{"formula": "orthorhombic InGaAlN3", "sg": "Imm2, orthorhombic", "xc": "PET-MAD-S 1.6 (machine-learned potential)", "lowest optical phonon frequency at Γ (imaginary shown as negative) [cm^-1]": -135.3}
{"formula": "rhombohedral AgLuS2", "sg": "R-3m, rhombohedral", "xc": "revTPSS", "lowest optical phonon frequency at Γ (imaginary shown as negative) [cm^-1]": 63.42}
{"formula": "tetragonal YInP2", "sg": "P4/mmm, tetragonal", "xc": "SevenNet-l3i5 (machine-learned potential)", "lowest optical phonon frequency at Γ (imaginary shown as negative) [cm^-1]": 20.32}
{"formula": "Sc4InN5", "sg": "C2/m", "xc": "PET-MAD-S 1.6 (machine-learned potential)", "lowest optical phonon frequency at Γ (imaginary shown as negative) [cm^-1]": 140.9}
{"formula": "rhombohedral NaAsF4", "sg": "R-3m, rhombohedral", "xc": "LDA", "lowest optical phonon frequency at Γ (imaginary shown as negative) [cm^-1]": -178.3}
{"formula": "orthorhombic ScInN2", "sg": "Pmn2_1, orthorhombic", "case": "under uniaxial strain of +1.6% in the [001] direction", "xc": "r2SCAN+D3(BJ)", "lowest optical phonon frequency at Γ (imaginary shown as negative) [cm^-1]": 96.55, "mean high-frequency relative permittivity": 6.346, "isotropically averaged refractive index n(λ → ∞)": 2.519}
{"formula": "monoclinic silicon disulfide", "sg": "P2_1/c, monoclinic", "case": "biaxial ε∥ = +1.5%, (100) plane", "xc": "r2SCAN+rVV10", "lowest optical phonon frequency at Γ (imaginary shown as negative) [cm^-1]": 83.16}
{"formula": "monoclinic Sn4S3Se5", "sg": "Cm, monoclinic", "xc": "PET-OMAD-S+D3(BJ) (machine-learned potential)", "lowest optical phonon frequency at Γ (imaginary shown as negative) [cm^-1]": 38.66}